With HSE06//r2SCAN+rVV10, we obtain for the reaction S(surface) + HF(g) + 1/2 H2(g) → F(surface) + H2S(g) on monolayer MoS2, after replacing 2.9 S per nm² by F (1.40 nm² cell) (remark: not checked against measurements) a mean reaction energy (from zero up to this coverage) of 2.13 eV and a mean reaction energy (from 1.4 per nm² up to this coverage) of 2.05 eV.
With DFT (PBEsol), we obtain for interstitial Mg diffusion in 4H-silicon carbide in P6$_3$mc (path: the lowest for long-range travel within one plane, charge +2) (remark: not checked against measurements) a lowest principal value of the saddle's elastic dipole less the ground state's orientation average (positive if it expands the crystal) of -5.3 eV, a middle principal value of the saddle's elastic dipole less the ground state's orientation average (positive if it expands the crystal) of 0.0 eV and a highest principal value of the saddle's elastic dipole less the ground state's orientation average (positive if it expands the crystal) of 21.5 eV.
Calculations on an interstitial O solute at the [1$\bar{1}$0] Σ9 (221) symmetric tilt grain boundary in CsCl-type NiAl (most stable solute configuration, Γ = 1/0.74 atoms/nm²) with DFT (r2SCAN) yield a shortest O-Al distance from the solute of 1.81 Å, a shortest O-Ni distance from the solute of 2.04 Å and a Voronoi volume of the O solute of 10.1 Å³.
Calculations on Ru(CO)/Ru(10$\bar{1}$1) with RPBE//rev-vdW-DF2 (remark: the same calculation in rev-vdW-DF2 missed its lab check) yield a formation energy (against Ru(s), CH4(g), H2O(g) and H2(g)) of 1.87 eV.
With transition-state theory on PBE0-D3(BJ) on r2SCAN+rVV10 geometries, we obtain for one Ne atom in hydrogen-containing amorphous carbon (36 at.% H, cell formula C$_{96}$H$_{54}$) (remark: not checked against measurements; the glass is a bond-switching model; uncertain by an order of magnitude or more; a real film may be far more permeable) a log10 of the permeability in mol/(m s Pa) (dilute gas, 25 °C, median over 5 cells) of -28.9, a log10 of the permeability in mol/(m s Pa) (dilute gas, 200 °C, median over 5 cells) of -23.2 and a log10 of the permeability in mol/(m s Pa) (dilute gas, 400 °C, median over 5 cells) of -20.4.
Calculations on the gas-phase dissociative ionization e⁻ + MoEtCl3 → MoCl3 + C2H5⁺ + 2 e⁻ with r2SCAN-D4//ωB97X-D3(BJ) (remark: not checked against measurements) yield a thermochemical threshold energy at 0 K of 10.49 eV.
With RPBE//rev-vdW-DF2, we obtain for the reaction Ni(Me-amd)* + O* → Ni* + CH3NC(CH3)(O)NCH3* on Ni(111) (Me-amd: N,N'-dimethylacetamidinate) an activation barrier from the separately adsorbed reactants of 2.30 eV.
Calculations on the reaction SiI* → I* + Si* on Cu(111) with RPBE//rev-vdW-DF2 (remark: the saddle is mainly another motion than the bond's breaking) yield an activation barrier from the adsorbed reactant of 0.36 eV.
Calculations on the reaction Zn* + TaCl5(g) → [1 Ta in Zn's place, with 3 Cl adsorbed]* + ZnCl2(g) at a top Zn atom (originally bonded to 3 O) on bare wurtzite ZnO(10-10) (1.34 nm² cell) with HSE06-D3(BJ)//r2SCAN+rVV10 (remark: not checked against measurements) yield a reaction energy of the conversion of -4.37 eV.
Calculations on the gas-phase reaction Sr(iPr-fmd)2 → Sr(iPr-fmd) + iPr-fmd (iPr-fmd: N,N'-diisopropylformamidinato) with a collision-limit estimate on ωB97M-V//PBE0-D3(BJ) (remark: not checked against measurements) yield a log10 of an upper bound on the high-pressure rate constant in s⁻¹ (200 °C) of -26.5, a log10 of an upper bound on the high-pressure rate constant in s⁻¹ (300 °C) of -18.2 and a log10 of an upper bound on the high-pressure rate constant in s⁻¹ (400 °C) of -12.4.
Calculations on an O atom (bonded to 1 In and 2 Zn; 2.94 Å from the defect) at interstitial H (charge -1; as H on metal; nearest metals Zn at 1.7 Å, Zn at 1.9 Å, In at 2.2 Å, Zn at 2.7 Å and Ga at 3.5 Å) in amorphous In-Ga-Zn oxide (In:Ga:Zn = 1:1:2) with LAK on r2SCAN geometries (remark: such values missed their lab check; a learned potential made the glass; usually not the lowest form at this charge) yield a quadrupole coupling C_Q of ¹⁷O of 4.41 MHz.
Calculations on a N substitutional on F (N$_\text{F}$) in cubic calcium fluoride with hybrid DFT (HSE06) (remark: a charge may not be stable; the carriers may be the host's own; a further charge may be stable) yield a highest stable charge of 4 e.
Calculations on antipolar orthorhombic (Pbca) HfO2 with N on 9.38% of the anion sites and compensating vacancies on 4.69% of the O sites (stress-free, Hf32O55N6 cell) with DFT (LDA) (remark: not checked against measurements) yield a calculated band gap (counting any defect levels) of 3.43 eV.
With r2SCAN-D4//ωB97X-D3(BJ), we obtain for the dipolar dissociation (DD) channel e⁻ + MoOBr$_3$ → O⁻ + [MoBr$_3$]⁺ + e⁻ (gas phase) (remark: not checked against measurements) a thermochemical threshold energy at 0 K of 13.29 eV.
Calculations on the elementary step CH$_3$NH* + * → CH$_2$NH* + H* on CoSi$_2$(111) with Si termination with harmonic transition-state theory on rev-vdW-DF2 (remark: this method missed its lab check on barriers) yield a log10 of the forward rate constant in s⁻¹ (200 °C) of -0.2, a log10 of the forward rate constant in s⁻¹ (300 °C) of 2.1, a log10 of the forward rate constant in s⁻¹ (400 °C) of 3.8 and a log10 of the backward rate constant in s⁻¹ (300 °C, per site at unit coverages) of 5.3.
Calculations on an isolated pair of neutral Ga and Sb atoms (lowest electronic state found, relative to the separate atoms) with scalar-relativistic Hartree-Fock (remark: not checked against measurements) yield an interaction energy (1.3 Å apart) of 45.95 eV, an interaction energy (1.4 Å apart) of 30.55 eV, an interaction energy (1.5 Å apart) of 20.52 eV, an interaction energy (1.6 Å apart) of 13.85 eV, an interaction energy (1.8 Å apart) of 6.340 eV and an interaction energy (2 Å apart) of 2.406 eV.
Calculations on the gas-phase dissociation MoO2(Me-amd)2 → MoO(Me-amd)2 + O (Me-amd: N,N'-dimethylacetamidinato) with ωB97M-V//ωB97X-D3(BJ) (remark: not checked against measurements) yield a bond dissociation energy at 0 K of 4.80 eV.
Calculations on an O atom (neighbours Ga at 1.82 Å (which has 4 O), Ga at 1.83 Å (4 O); H at 2.03 Å; 2.03 Å from the defect) with the most spin in its sphere at interstitial H (charge 0; as H on metal; nearest metals Ga at 1.8 Å, Ga at 2.2 Å, Ga at 2.6 Å, Ga at 2.8 Å and Ga at 3.4 Å) in amorphous Ga$_2$O$_3$ (a-Ga$_2$O$_3$) with LAK on r2SCAN geometries (remark: a learned potential made the glass; this form is never the stable one in HSE06) yield an isotropic ¹⁷O hyperfine coupling of -59.0 MHz, a principal ¹⁷O hyperfine value (smallest in size) of 2.0 MHz, a principal ¹⁷O hyperfine value (middle in size) of 3.0 MHz and a principal ¹⁷O hyperfine value (largest in size) of -183 MHz.
Calculations on a C atom (in C12H31N4W; bonded to 3 H and C; one of 6 alike) of reacted W(NtBu)2(NMe2)2 (turned into C12H31N4W (with H from the slab, on O)) on α-quartz SiO$_2$(0001) surface at a geminal hydroxyl coverage of 9.7 nm⁻² (surface concentration Γ = 0.70 nm⁻²) with HSE06 ΔSCF on r2SCAN+rVV10 geometries (remark: its lab check passed, but had no case like this; other products may be lower) yield a core-level C 1s binding energy (from the vacuum level of the adsorbate-free surface, calibrated to one measured line) of 290.07 eV.
Calculations on a C atom (in C5MoO5; bonded to O and Mo, and to 3 W of the surface; C-O 1.31 Å, C-Mo 2.17 Å, C-surface W 2.20 to 2.32 Å) of the adsorbed product of the step Mo(CO)6 → Mo(CO)5* + CO* on bare W(110) (coverage 0.88 per nm²) with RPBE ΔSCF on r2SCAN+rVV10 geometries (remark: not checked against measurements; the product may have lower forms) yield a core-level C 1s binding-energy shift (relative to C bonded to O and Mo in gaseous hexacarbonylmolybdenum, after adding the adsorbate-free surface's work function) of -3.75 eV.
Calculations on regular Hf-O bonding site near the all-amorphous interface of HfO$_2$ on InGa$_3$Zn$_2$O$_8$ (3.0 Å into the amorphous HfO2 from interface 1, total charge 0, reaction: among the atoms of Hf-O + HF, a step that breaks O-Hf, O-H, O-Hf, O-Hf, Hf-O, Hf-O and Hf-F and forms Zn-O, O-Hf, O-Hf, O-Hf, O-Hf, O-Hf, O-H, Hf-F, Hf-O, Hf-F and Hf-O) with DFT (r2SCAN) (remark: one path at one site in one model; a more direct path may be much lower; may include a change elsewhere in the stack; more than one step, with one saddle converged; not checked against measurements) yield an energy of the transition state relative to the neutral site alone and HF in the gas of 0.23 eV.
With PBE0-D3(BJ)//ωB97X-D3(BJ), we obtain for gaseous Ni(EtCp) (name: (ethylcyclopentadienyl)nickel) (remark: not checked against measurements) a vertical electron affinity of 0.67 eV.
With r2SCAN + Boltzmann transport with a constant mean free path, we obtain for hexagonal Ru$_7$B$_3$ (ruthenium boride) in P6$_3$mc (relaxed using the r2SCAN functional) (remark: this method missed its lab check) an ordinary weak-field Hall coefficient at 295 K (negative if electron-like) (field along a) of 1.30 ×10⁻¹⁰ m³/C, an ordinary weak-field Hall coefficient at 295 K (negative if electron-like) (field along c) of 4.26 ×10⁻¹⁰ m³/C and an ordinary weak-field Hall coefficient at 295 K (negative if electron-like) (averaged over directions) of 2.29 ×10⁻¹⁰ m³/C.
Calculations on the reaction [C4H7O]* + Ru(EtCp)2 → EtCp* + [C4H7O]Ru(EtCp)* (Ru(EtCp)2 = bis(ethylcyclopentadienyl)ruthenium) at a full inhibitor layer of butanal (bound by butanal → C4H7O* + ½ H2; 5.9 per nm²) on bare molybdenum(110) (1.54 nm² periodic slab model) with optB88-vdW//r2SCAN+rVV10 (remark: not checked against measurements; from a constrained structure, not a true saddle) yield a transition-state energy (relative to the separated reactants) of 7.78 eV and an activation barrier (from the adsorbed state) of 8.56 eV.
With ωB97M-V//ωB97X-D3(BJ), we obtain for gaseous Rh(CO)2 (name: dicarbonylrhodium) (remark: a ground state's spin is unsure; spin-contaminated) a change in the cation's energy on relaxing from the neutral's geometry of -0.39 eV.
Calculations on a surface Mg atom (bonded to 5 O, and to N of the adsorbate; level with the adsorbate-free surface's top heavy atom) beside intact adsorbed aniline on bare MgO (100) substrate (surface concentration Γ = 0.71 nm⁻²) with r2SCAN ΔSCF on r2SCAN+rVV10 geometries yield a core-level Mg 2p3/2 binding-energy shift (relative to the substrate's own line) of 0.40 eV, an initial-state part of the Mg 2p3/2 shift (relative to the substrate's own line) of 0.27 eV and a final-state (screening) part of the Mg 2p3/2 shift (relative to the substrate's own line) of 0.13 eV.
With ωB97M-V//ωB97X-D3(BJ), we obtain for gaseous GaH3(NCMe) (name: (acetonitrile)trihydridogallium) (remark: not checked against measurements) a vertical ionization energy of 9.75 eV, an adiabatic ionization energy of 8.68 eV, an adiabatic electron affinity of 0.18 eV and an anion vertical detachment energy of 1.78 eV.
Calculations on the nearest metal to an H on metal at interstitial H (charge -1) in low-density non-crystalline InGaZnO$_4$ (mass density 5.53 g/cm³) with HSE06 on r2SCAN geometries (remark: such values missed their lab check, which had only other elements; a learned potential made the glass; some sites include a lasting rearrangement of the glass; most sites probably have a lower form) yield a size of the quadrupole coupling C_Q of ¹¹⁵In (mean over 9 sites where that is In) of 241 MHz, a size of the quadrupole coupling C_Q of ¹¹⁵In (lowest of 9 sites where that is In) of 113 MHz, a size of the quadrupole coupling C_Q of ¹¹⁵In (highest of 9 sites where that is In) of 535 MHz, a scatter (1σ) of the size of the quadrupole coupling C_Q of ¹¹⁵In (over 9 sites where that is In) of 166 MHz, a size of the quadrupole coupling C_Q of ¹¹⁵In (mean over the 5 sites where it's bonded to 4 O and 1 H) of 309 MHz and a size of the quadrupole coupling C_Q of ¹¹⁵In (mean over the 4 sites where it's bonded to 5 O and 1 H) of 156 MHz.
Calculations on yttrium-doped zinc blende Ga$_{0.75}$Sc$_{0.25}$N, 8.33 at.% on the cation sublattice (zero stress, one Ga$_{32}$Sc$_{12}$Y$_4$N$_{48}$ special quasirandom structure (SQS)) with DFT (LDA) (remark: not checked against measurements) yield an energy relative to the wurtzite phase of 65.9 meV per formula unit.
Calculations on Sb_3 on TiN(111) whose next N layer is fully replaced by NH (putative global minimum, unreacted with the surface) with RPBE (remark: the same calculation in r2SCAN+rVV10 missed its lab check; an idealized termination) yield a binding energy per atom against isolated adatoms (positive if bound) of 1.59 eV, an energy to detach one atom as an isolated adatom of 2.08 eV and a binding energy per atom against free atoms (positive if bound) of 1.73 eV.
Calculations on MnP-type ruthenium monophosphide with RPBE//rev-vdW-DF2 (remark: not checked against measurements; has imaginary modes) yield a harmonic enthalpy of formation at 298 K (from solid Ru and black phosphorus) of -0.554 eV/atom.
Calculations on the Au(SO$_3$)$_2$³⁻ ion in water solution (linear, singlet, ligand bound by 2 S; ligand, in any protonation state: sulfite) with B3LYP-D4/C-PCM with 12 explicit outer waters yield a mean bond length from Au to the ligand's S of 2.329 Å, a number of hydrogen bonds donated to the outer waters of 0.00 and a number of hydrogen bonds accepted from the outer waters of 11.